DFT results

an isolated pair of neutral N and Al atoms, lowest electronic state found, relative to the separate atoms; scalar-relativistic PBE0 (remark: not checked against measurements); interaction energy (0.07 Å apart): 11770.5 eV; interaction energy (0.1 Å apart): 6982.7 eV; interaction energy (0.125 Å apart): 4903.3 eV; interaction energy (0.15 Å apart): 3621.3 eV; interaction energy (0.2 Å apart): 2194.5 eV; interaction energy (0.25 Å apart): 1441.3 eV
Ti(HBr)NBr2 adsorbed on N/Ti-terminated TiN(100); rev-vdW-DF2 (remark: a bond is so stretched that an adsorbate may be little more than its pieces; some starts fell apart, so it may be short-lived); shortest bond from adsorbate Ti to surface N: 2.00 Å; shortest bond from adsorbate Ti to surface Ti: 2.75 Å; shortest bond from adsorbate Br to surface Ti: 2.75 Å; shortest bond from adsorbate N to surface Ti: 1.89 Å; Br-H bond length within the adsorbate: 1.53 Å; longest Ti-Br bond length within the adsorbate: 2.59 Å
wet-chemical oxidation of the silicon–tin bond in SiH3–SnH3 (SiGeSn cluster model) by aqueous peracetic acid, 3 additional explicit water molecules, 1 M etchant, single-step oxidation; ωB97M-V/SMD//B3LYP-D4 (remark: this method missed its lab check; the change with temperature is unreliable); Gibbs energy barrier at 80 °C (largest rise from the reactants or any minimum reached first): 117.2 kJ/mol; log10 of the Eyring rate per bond in s⁻¹ (80 °C, 1 mol/L of etchant): -4.5
gaseous ReF, name: rhenium monofluoride; r2SCAN-D4//ωB97X-D3(BJ) (remark: not checked against measurements; includes a large, rough spin-orbit shift; a ground state's spin is unsure); vertical ionization energy: 7.99 eV; adiabatic ionization energy: 7.96 eV; vertical electron affinity: 1.02 eV; adiabatic electron affinity: 1.23 eV
bare W(110), reaction hexyne → C6H9* + H* (by C-H scission; hexyne = 3-hexyne), 1.13 nm² cell, gas at 10 Pa; transition-state theory on r2SCAN+rVV10 (remark: this method missed its lab check on sticking probabilities); Arrhenius activation energy of the reaction from the adsorbed state (250 °C): 0.41 eV; log10 of the prefactor of the reaction from the adsorbed state in s⁻¹ (250 °C): 13.4; log10 of the rate constant of the reaction from the adsorbed state in s⁻¹ (250 °C): 9.4; log10 of the reverse rate constant in s⁻¹ (250 °C): 7.1; log10 of the reaction probability per collision (250 °C): 0.0
two-atom system of uncharged O and In in free space, different orbitals for different spins, lowest state found; scalar-relativistic r2SCAN; net number of unpaired spins (0.5 Å apart): 1; net number of unpaired spins (0.6 Å apart): 1; net number of unpaired spins (0.7 Å apart): 1; net number of unpaired spins (0.8 Å apart): 1; net number of unpaired spins (0.9 Å apart): 1; net number of unpaired spins (1 Å apart): 1
Ga2O3 (amorphous), O atom (bonded to 3 Ga at 1.86 to 1.98 Å), melt-quench model no. 4, without defects; HSE06 on r2SCAN geometries (remark: such values missed their lab check; a learned potential made the glass); quadrupole coupling C_Q of ¹⁷O: 4.04 MHz
gas-phase abstraction Ru(C2H5)Cp(CO)2 + CH3 → Ru(CH3CH)Cp(CO)2 + CH4; PW6B95-D3(BJ)//ωB97X-D3(BJ) (remark: the same calculation in ωB97M-V missed its lab check on transition metals' reaction enthalpies); reaction enthalpy at 298 K: -39.9 kJ/mol